Computed values

DFT-PBEsol predicts that lithium on the gallium site in GaCuPdIr in F-43m, no. 216 (1 out of 8) has a density of states within about 0.4 eV of the Fermi energy of 0.573 states/eV per atom.